Computed values

According to AM05, the InKTe2(101) surface (I4/mcm) (t_film = 5.7 Å) has a surface energy γ of 0.14 J m-2.

At the PBE+D3(BJ) level, V_Ga^× (site 2 of 2) in AlGa3P4 (Pmm2) (32-atom supercell) (remark: doubtful: the moment doesn't fit the electron count, so bands are partly filled on this k-mesh) shows a total magnetic moment per cell of 1.886 Bohr magnetons and a highest spin magnetic moment among all atomic sites of 0.346 Bohr magnetons.

At the DFT-PBE level, V_Hf^× in SnHfO4 (Cmmm) (24-atom supercell, referenced to the pure elements) shows a formation energy E_f of 16.91 eV.

According to DFT-PBE, Cu_Ru (next to 8 Ga) in AlGa5Ru6 (Pmmm) (16.7% Cu-doped) (remark: doubtful) has a N(E) within ~0.4 eV of E_F of 0.504 states/eV per atom.

At the DFT-PBE level, O_i^× in Pt2HfSe6 (P-3m1) (36-atom supercell) shows a N(E) within ~0.4 eV of E_F of 0.150 states/eV per atom.

At the DFT-PBE level, the rutile VO2(001) surface (t_film = 4.3 Å) shows a surface energy γ of 1.41 J m-2.

At the DFT-PBE level, Ag2As2S3Te2Se (Cm) shows a calculated E_gap of 0.00 eV.

At the DFT-PBE level, the GaScO3(001) surface (C2/m) (t_film = 5.9 Å) shows a surface energy γ of 1.13 J m-2.